First-principles data

We ran PBEsol on TaRuCo2 (space group P4/mmm) and found that its mean density of states in a window of roughly ±0.4 eV centred on EF is 1.065 states/eV per atom.